TM run on tetragonal Cd2Mg2Ca [I4/mmm] finished: enthalpy of formation = -0.11 eV atom⁻¹
r2SCAN run on orthorhombic SnMoTi2 [Cmcm] finished: enthalpy of formation = -0.38 eV atom⁻¹
HSE06 run on tetragonal LaZn2Si2 [P4/mmm] finished: enthalpy of formation = -0.43 eV atom⁻¹
r2SCAN run on tetragonal MgLiNaSe2 [I-4m2] finished: enthalpy of formation = -1.34 eV atom⁻¹
LDA run on Sc5Ga3N8 [P4mm] (remark: doubtful: it includes the strain energy of another functional's geometry) finished: enthalpy of formation = -1.59 eV atom⁻¹
RPA@r2SCAN run on rhombohedral AgTaTiC [R3m] finished: enthalpy of formation = -0.39 eV atom⁻¹
SCAN run on tetragonal SnGaV4 [P4/mmm] (remark: doubtful: it includes the strain energy of another functional's geometry) finished: enthalpy of formation = -0.20 eV atom⁻¹
AM05 run on Mo3HfCN3 [P4mm] (remark: doubtful: it includes the strain energy of another functional's geometry) finished: enthalpy of formation = -0.51 eV atom⁻¹
r2SCAN run on tetragonal Ga4NAs2P [I-42m] finished: enthalpy of formation = -0.37 eV atom⁻¹
HSE06 run on Cd2Hg2ZnS5 [Cm] finished: enthalpy of formation = -0.60 eV atom⁻¹
MACE-MPA-0 (machine-learned potential) run on monoclinic VAlGaInAs4 [Pm] finished: enthalpy of formation = -0.18 eV atom⁻¹
HSE06 run on orthorhombic CoCaOS [Cmc21] finished: enthalpy of formation = -2.00 eV atom⁻¹
r2SCAN+rVV10 run on Hf2SiS6 [P-31m] finished: enthalpy of formation = -1.40 eV atom⁻¹
MS0 run on tetragonal Nb3CN2 [I4/mmm] finished: enthalpy of formation = -0.83 eV atom⁻¹
vdW-DF3-opt2 run on tetragonal Zn4S2SeTe [I-42m] finished: enthalpy of formation = -0.68 eV atom⁻¹
TPSS run on rhombohedral MgNa2C2O6 [R-3m] (remark: doubtful: it includes the strain energy of another functional's geometry) finished: enthalpy of formation = -1.87 eV atom⁻¹